Calculated properties

With r2SCAN meta-GGA, we obtain for the scandium zirconium aluminum silicide Sc2ZrAlSi [No. 123] a density of states within about 0.4 eV of the Fermi level of 0.459 states/eV per atom, a shear modulus (Hill average) of 49.49 GPa, a Young's modulus (Hill average) of 121.7 GPa, an elastic constant C11 of 198.2 GPa, an elastic constant C12 of 5.82 GPa and an elastic constant C13 of 8.79 GPa.